Calculated properties

r2SCAN+rVV10 gives interstitial F in As2Se3 in C2/m a d_min(F–As), q = +1 of 1.80 Å and a d_min(F–As), q = -1 of 1.91 Å.